Calculated properties

According to DFT-HSE06, the Hf_{Al}-F_{O} complex in theta-Al2O3 (charge -1, spin 1/2, on the O site with 3 Al at a mean 1.83 Å and the Al site with 6 O at a mean 1.93 Å, about C1 symmetry, nucleus: O with 3 Al at 1.76 to 1.81 Å, 3.26 Å from the atom with the most spin) has a p-orbital spin population in the atom's PAW sphere of 0.029 electrons.